DFT results

According to TM, H substituting for O (site 2 of 5) in SiO2 (Cmc21) (1 in 16) has a total spin magnetic moment of the cell of 1 Bohr magnetons and a largest local spin magnetic moment μ<sub>spin</sub> of 0.201 Bohr magnetons. According to DFT (r2SCAN), the neutral point defect V<sub>Nb</sub> in La3 Nb1 O7 (Cmcm) (calculated in a cell of 44 atoms) has a total spin magnetic moment of the cell of 5 Bohr magnetons and a largest local spin magnetic moment μ<sub>spin</sub> of 0.855 Bohr magnetons. At the DFT-PBEsol level, a neutral Bi vacancy (5-fold site) in a sheet of Bi2Te3 (30-atom cell) shows a total spin magnetic moment of the cell of 1 Bohr magnetons and a largest local spin magnetic moment μ<sub>spin</sub> of 0.264 Bohr magnetons. At the rMS-RPBEl level, the point defect In<sub>Fe</sub> in rhombohedral bismuth ferrite (R3c) (1 in every 8 substituted) shows a total spin magnetic moment of the cell of 5 Bohr magnetons and a largest local spin magnetic moment μ<sub>spin</sub> of 3.960 Bohr magnetons. According to DFT-PBEsol, the point defect Cr<sub>Ga</sub> in zinc-blende gallium nitride (x_Cr = 12.5%) has a total spin magnetic moment of the cell of 2.984 Bohr magnetons and a largest local spin magnetic moment μ<sub>spin</sub> of 2.312 Bohr magnetons. According to DFT (LDA), the point defect Cl<sub>S</sub> in Ag1 Ge1 In1 S4 (I-4) (1 in every 20 substituted) has a total spin magnetic moment of the cell of 1 Bohr magnetons and a largest local spin magnetic moment μ<sub>spin</sub> of 0.390 Bohr magnetons. According to MS-B86bl, the point defect Ag<sub>Cd</sub> in monoclinic H<sub>2</sub>CdO<sub>2</sub> (1 in every 6 substituted) has a total spin magnetic moment of the cell of 0.999 Bohr magnetons and a largest local spin magnetic moment μ<sub>spin</sub> of 0.470 Bohr magnetons. At the DFT-PBEsol level, the neutral point defect Ca<sub>Bi</sub> (site 2 of 2) in Au1 Bi5 Ca8 (I-4) (calculated in a cell of 28 atoms) (remark: doubtful: the moment doesn't fit the electron count, so bands are partly filled on this k-mesh) shows a total spin magnetic moment of the cell of 0.696 Bohr magnetons and a largest local spin magnetic moment μ<sub>spin</sub> of 0.030 Bohr magnetons. At the DFT (r2SCAN) level, the point defect Ge<sub>N</sub> in C1 K1 N1 O1 (R3m) (1 in every 16 substituted) shows a total spin magnetic moment of the cell of 1 Bohr magnetons and a largest local spin magnetic moment μ<sub>spin</sub> of 0.093 Bohr magnetons. According to optB88-vdW, Ge substituting for Pb (site 2 of 2) in AcFePb2O6 (R3) (1 in 6) has a total spin magnetic moment of the cell of 3 Bohr magnetons and a largest local spin magnetic moment μ<sub>spin</sub> of 1.047 Bohr magnetons. According to DFT (LDA), a neutral P vacancy in Cs2Al2P2O9 (P-1) (45-atom cell) has a total spin magnetic moment of the cell of 1 Bohr magnetons and a largest local spin magnetic moment μ<sub>spin</sub> of 0.605 Bohr magnetons. According to DFT-PBEsol, the neutral point defect V<sub>Br</sub> in Br6 Hg2 K1 Na1 (R-3) (calculated in a cell of 40 atoms) has a total spin magnetic moment of the cell of 1 Bohr magnetons and a largest local spin magnetic moment μ<sub>spin</sub> of 0.367 Bohr magnetons. According to DD-r²SCANH, the neutral point defect V<sub>Fr</sub> (site 2 of 2) in Fr3 Se1 Te1 (P3) (calculated in a cell of 30 atoms) (remark: doubtful) has a total spin magnetic moment of the cell of 1 Bohr magnetons. At the EV93 level, the point defect Ge<sub>Al</sub> (site 2 of 2) in Al2 B1 Ga4 P7 (R3m) (1 in every 6 substituted) (remark: doubtful: the moment doesn't fit the electron count, so bands are partly filled on this k-mesh) shows a total spin magnetic moment of the cell of 0.504 Bohr magnetons and a largest local spin magnetic moment μ<sub>spin</sub> of 0.070 Bohr magnetons. According to DFT-PBEsol, the point defect Au<sub>Mg</sub> in wolframite-type magnesium tungstate (P2/c) (1 in every 4 substituted) (remark: doubtful: the moment doesn't fit the electron count, so bands are partly filled on this k-mesh) has a total spin magnetic moment of the cell of 0.655 Bohr magnetons and a largest local spin magnetic moment μ<sub>spin</sub> of 0.299 Bohr magnetons. At the DFT-PBEsol level, the point defect Au<sub>Cd</sub> in Cd1 K1 Na1 S4 Sn1 (I-4) (1 in every 4 substituted) shows a total spin magnetic moment of the cell of 1 Bohr magnetons and a largest local spin magnetic moment μ<sub>spin</sub> of 0.281 Bohr magnetons.